DFT results

NaEuGeO₄ (No. 62), at 300 K | r²SCAN | cubic anharmonicity of the forces at classical thermal amplitudes as a percentage of the harmonic term: 17 | 4ph percentage of the scattering rate of heat-carrying modes: 6 | percentage of κ_lat carried by phonon coherences: 8